Calculated properties

Within HSE06 on r2SCAN geometries, an O atom (bonded to 2 In and 2 Ga; 3.23 Å from the defect) at an O vacancy (charge 0; the missing O was bonded to 1 In and 3 Ga; nearest metals In at 1.8 Å, Ga at 1.9 Å, Ga at 2.3 Å, Ga at 2.3 Å and Ga at 3.2 Å) in a-In-Ga-O (cation ratio In:Ga = 1:2) (remark: such values missed their lab check; a learned potential made the glass) is found to have an oxygen-17 quadrupolar coupling C_Q of -2.52 MHz.

An In atom (neighbours O at 2.09, 2.11, 2.13, 2.15 and 2.25 Å; nearest metal Ga at 2.97 Å; 2.03 Å from the defect) at an O vacancy (charge +1; the missing O was bonded to 2 In and 1 Ga; nearest metals Ga at 1.8 Å, In at 2.0 Å, In at 2.5 Å, Ga at 3.5 Å and In at 3.5 Å) in amorphous InGaZnO4 generated with a cooling rate of 270 K/ps was studied in HSE06 on r2SCAN geometries (remark: a learned potential made the glass; this form is never the stable one in HSE06), where its spin-up minus spin-down s-electron count in the atomic PAW sphere equals 0.015 electrons, its spin-up minus spin-down p occupancy of the atom's PAW sphere equals 0.018 electrons and its n_d↑ − n_d↓ in the atom's PAW sphere equals 0.007 electrons.

the loss of one Cl atom from adsorbed MoOCl4 to the Mo(110) surface, leaving MoOCl3* and Cl*, at a NH precoverage of 5.3 per nm² (slab area 1.12 × 10⁻¹⁴ cm² per cell) was studied in RPBE//rev-vdW-DF2 (remark: the layer rearranges into a higher form than its reference, and a lower one may exist; no saddle, as the path falls straight to the products), where its highest energy on the proposed pathway, relative to the vapor-phase reactant equals -3.25 eV.

A Ga atom (bonded to 4 O; 4.00 Å from the defect) at an O vacancy (charge 0; the missing O was bonded to 3 Ga; nearest metals Ga at 1.5 Å, Ga at 1.7 Å, Ga at 2.6 Å, Ga at 3.4 Å and Zn at 3.4 Å) in amorphous In-Ga-Zn oxide (In:Ga:Zn = 1:2:1) was studied in DFT-r2SCAN (remark: such values missed their lab check; a learned potential made the glass), where its ⁷¹Ga C_Q equals -18.1 MHz and its quadrupolar asymmetry parameter η_Q equals 0.62.